{"formula": "Ag at the Σ3 symmetric tilt boundary with (112) boundary plane and [1-10] tilt axis in fcc Cu", "case": "solute replacing Cu at the GB plane, 0.63 nm² of boundary per solute atom", "xc": "r2SCAN", "remark": "this method missed its lab check", "energy of the segregated solute minus that of the solute on a substitutional site in bulk Cu [eV]": -0.12}